DFT results

Calculations on the reaction PH2(tBu) → PH(tBu)* + H* (opening one of the surface's Si-O bonds; PH2(tBu) = (tert-butyl)phosphine) on dried a-SiO2 substrate with strained Si exposed at the surface and free OH at 1.4 groups/nm² (surface cell area 1.45 nm², p = 10 Pa) with transition-state theory on ωB97M-V//r²SCAN+rVV10 (remark: r2SCAN+rVV10 missed its lab check on sticking probabilities; one patch of a glass that a learned potential made; the product can fall back, so it assumes a further step that takes 1 s; the slab has a lower form; with estimated vibrations) yield a log10 of the net rate per site in s⁻¹ at 150 °C, ignoring competing reactions of -5.9, a log10 of the net rate per site in s⁻¹ at 250 °C, ignoring competing reactions of -7.1, a log10 of the net rate per site in s⁻¹ at 350 °C, ignoring competing reactions of -8.1 and a log10 of the net rate per site in s⁻¹ at 450 °C, ignoring competing reactions of -8.7.